DFT results

- Ge(100)-(2×1), with one H on each dimer atom, etch step (*Ge)2(*GeH)GeH + H2O(g) → (*Ge)(*GeH)GeH(OH) + *GeH (H2O breaking the Ge-Ge back bond), 1.28 nm² cell: transition-state theory on rev-vdW-DF2//r2SCAN+rVV10 (remark: r2SCAN+rVV10 missed its lab check on barriers) log10 of the pseudo-first-order rate constant in s⁻¹ per free site, from the gas at 1 Torr and 25 °C -19.7, log10 of the pseudo-first-order rate constant in s⁻¹ per free site, from the gas at 1 Torr and 250 °C -10.2, log10 of the pseudo-first-order rate constant in s⁻¹ per free site, from the gas at 1 Torr and 600 °C -5.0, log10 k (k in s⁻¹) at 25 °C, starting from the adsorbed state -13.5, log10 k (k in s⁻¹) at 250 °C, starting from the adsorbed state -3.0
- third transition state in the aqueous cleavage of the Si-N bond of SiF3-NHSiH3 (a cluster model of silicon nitride) by water, 3 further explicit waters, in pure water, associative path; at this point: H transfer: ωB97M-V/SMD//B3LYP-D4 Si-N Wiberg bond order (bond to the leaving group) 0.62, central Si atomic charge (IAO) 1.98 e, IAO charge on the leaving N -1.09 e
- A-La2O3, interstitial argon atom (Ar_i): HSE06 shortest Ar–O bond length, q = 0 2.57 Å
- one antimony atom incorporated on the silicon sublattice in the outermost plane of the silicon-terminated (111) face of CoSi2: BEEF-vdW on rescaled rev-vdW-DF2 geometries (remark: the same calculation in rev-vdW-DF2 missed its lab check on pure metals; the thin clean slab is slightly more stable with its upper planes slid) reaction energy of Sb-for-Si substitution by SbH3 gas, with 3/2 H2(g) and solid Si as by-products -1.87 eV, ΔE_seg (this site minus the equivalent site at 6.1 Å depth) -2.26 eV
- layer-ordered wurtzite AlN with Sc on 33.3% of cation sites, all in every second (0001) cation layer, no applied stress, Al32Sc16N48 supercell, polarity inversion in 48 f.u. via the lowest-energy unconstrained route found: HSE06 on r2SCAN+rVV10 geometries computed band-gap energy (at the transition state) 4.04 eV
- GaAs (F-43m) with Se on 3.12% of the As sites (6.9×10²⁰ cm⁻³), periodic array of neutral dopants, at the undoped r2SCAN lattice, no spin-orbit coupling: TASK on r2SCAN geometries (remark: not checked against measurements; the sampled k-points may miss some valleys) Fermi level relative to the conduction band minimum 0.669 eV
- second intermediate in the aqueous cleavage of the Si-Si bond of Si(SiH3)(OH)F-SiH3 (a cluster model of silicon) by OH⁻, 3 further explicit waters, etchant at 1 mol/L, associative path; at this point: with the bond broken and a new group on the center: ωB97M-V/SMD//B3LYP-D4 central Si atomic charge (IAO) 1.59 e, IAO charge on the leaving Si -0.24 e
- reactant complex of the gas-phase oxidative addition Rh(acac) + N2H4 → Rh(acac)(NH2)2, triplet; acac: acetylacetonate: ωB97M-V//ωB97X-D3(BJ) (remark: not checked against measurements; a ground state's spin is unsure) H − H(separated reactants) at 298 K -119.8 kJ/mol